Computed values

Pt3AlO2 in R-3m | DFT-r2SCAN | mass per unit volume 14.34 g/cm3 | energy above the lowest-energy combination of other phases 169 meV per atom | cohesion energy 5.69 eV/atom | DOS at EF 0.64 per eV per atom
BeSiBN3 in C222 | DFT-HSE06 | calculated VBM–CBM gap 4.7 eV
Ta7Si2N10 in P63/mmc | DFT-r2SCAN | calculated VBM–CBM gap 0.0 eV
mixed-valence perovskite CsAuBr3 | DFT-HSE06 | calculated VBM–CBM gap 0.7 eV; vs lab value: optical gap 1.6 eV (distorted perovskite, optical reflectivity)
AlGe in Cmcm | DFT-r2SCAN | E_form 0.1 eV/atom
Bi2SbTe5 in C2/m | r2SCAN+rVV10 | E_form -0.2 eV/atom
Ba2ScCrN4 in P-1 | DFT-r2SCAN | volume per atom 17 Å3/atom
Re2FeB in P63/mmc | DFT-r2SCAN | maximum magnetic moment on an individual atom 3.10 μB | μ0M 0.00 T | abs(P(EF)) 0.00 % | energy of the lowest non-ferromagnetic order relative to the ferromagnetic state -148 meV per magnetic atom
Ti2MnZnAl4 in P4/mmm | DFT-PBEsol | incompressibility 115 GPa
Lu2Co15Ru2 in Cm | DFT-r2SCAN | mass per unit volume 9.86 g/cm3 | energy above the lowest-energy combination of other phases 33 meV per atom | cohesion energy 4.92 eV/atom | DOS at EF 0.66 per eV per atom
Pb2OsO4 in P42/mbc | DFT-HSE06 | calculated VBM–CBM gap 1.3 eV
BiRuTaO7 in P63mc | r2SCAN+rVV10 | mass per unit volume 7.15 g/cm3 | energy above the lowest-energy combination of other phases 191 meV per atom | cohesion energy 5.43 eV/atom